Calculated properties

OH-terminated amorphous SiO2 (4.1 OH nm⁻²), C atom (in a molecule with no bond to the surface; bonded to 2 F and C; one of 2 alike) of intact adsorbed hexafluorobutadiene, adsorbed at an areal density of 0.69/nm² by PBEsol ΔSCF on r2SCAN+rVV10 geometries (remark: its lab check passed, but had no case like this; one small patch, and a learned potential made the glass; the surface is metastable, as it has a lower form) => C 1s XPS peak position on a binding-energy scale zeroed at the adsorbate-free surface's vacuum level and calibrated with one measured line 295.27 eV
gaseous tris(dimethylamido)aluminium dimer ([Al(NMe2)3]2), C atom (bonded to 3 H and N; C-N 1.48 Å; one of 4 alike), free molecule by RPBE ΔSCF on r2SCAN+rVV10 geometries (remark: its lab check passed, but lacked some of these elements) => C 1s binding energy (referenced to the vacuum level, calibrated to one measured line) 291.10 eV, C 1s BE shift from C with 4 bonded H neighbors in CH4 vapor 0.26 eV